{"compound": "WVO4", "space_group": "P2_1/c", "system": "ferromagnetic configuration", "method": "PBE+U", "magnetization M [μB per atom]": 0.37}
{"compound": "ordered Cd2MnSe1.5Te1.5", "space_group": "Pm", "system": "(001) in-plane biaxial strain of -3.6%", "method": "RPBE", "magnetization M [μB per atom]": 0.83}
{"compound": "zinc manganite", "space_group": "Imma", "system": "(001) in-plane biaxial strain of -1%", "method": "DFT-LDA", "magnetization M [μB per atom]": 0.29}
{"compound": "Eu3CeO4", "space_group": "Amm2", "system": "under 15 GPa", "method": "DFT (PBE)", "magnetization M [μB per atom]": 2.85}